Computed values

formula; symmetry; case; method; result
MnVCs2F6; #225; on the lattice of Rb2VMnF6; HSE; lowest ω_opt(Γ) (< 0 if imaginary) 88.47 cm⁻¹
stannite-type HgCu2GeS4; -; -1% biaxial strain in the (110) plane; r2SCAN+SOC; "ΔE vs. the undeformed cell 1.717 meV/atom; ⟨σ_∥⟩ (tension positive) -1.394 GPa"
Zr2PtPdSi2; P-6m2; -; GGA-PBEsol; "C33 123.2 GPa; C44 65.77 GPa; free-carrier plasma energy averaged over all directions 2.939 eV; ħω_p,ab 2.859 eV; c-axis Drude plasma frequency 3.094 eV; ρ_0λ averaged over transport directions 19.02 10⁻¹⁶ Ω m²"
In2ScN3; #71; -; r2SCANh; calculated direct band gap 2.379 eV